With DFT-r2SCAN, we obtain for (0001) cleavage through a layer of substitutional Cr on Ru sites in ruthenium [P6₃/mmc] (3.95 Cr atoms/nm² (1 per 4 primitive surface cells), charge-neutral supercell, cleaved between atomic layers 2.13 Å apart) (remark: r2SCAN probably overstates the clean faces' magnetism) a traction at a rigid opening displacement of 2.2 Å of 7.74 GPa.